When a freestanding sheet of NbSSe [P63mc] (thickness 1 layer) is calculated with DFT-LDA, the density of states at the Fermi level is 0.952 states/eV per atom.

We ran DFT (PBE) on Ni2GeSi [Pmc21] and found that its density of states at the Fermi level is 0.282 states/eV per atom.

When the (0 1 0) surface of TiSi2 (titanium disilicide) [Immm] (d_slab = 8.5 Å) is calculated with DFT (PBE), the density of states at the Fermi level is 0.349 states/eV per atom.

We ran r2SCAN meta-GGA on the Si2CGe(11-20) surface [R3m] (d_slab = 8.4 Å) (remark: doubtful: the cells may differ in a second way, such as a distortion that only some of them made, so their differences needn't come from the stated change) and found that its density of states at the Fermi level is 0.171 states/eV per atom.